formula  system  functional  remark  Rh 3d5/2 core-level binding energy relative to E_F (calibrated against one experimental peak) [eV]  Rh 3d5/2 CLS relative to the substrate component [eV]
adsorbate-free Rh(111)  surface Rh atom (bonded to H and 9 Rh, and to C of the adsorbate; 0.2 Å above the adsorbate-free surface's top heavy atom) beside reacted HCOOH (split into CHO2 (on Rh) and H (on Rh)), coverage 1.01 per nm²  PBEsol ΔSCF on r²SCAN+rVV10 geometries  other products may be lower  307.27  0.05